First-principles data

AgCu2PSe4 (I-42m), temperature: 600, bands: hse06, carriers: holes, doping: 19
functional: perturbation theory (r²SCAN)
AMSET input high-frequency relative permittivity: 11.5

TlSe-type InTlS2, temperature: 600, bands: hse06, carriers: holes, doping: 19
functional: perturbation theory (r²SCAN)
AMSET input high-frequency relative permittivity: 7.1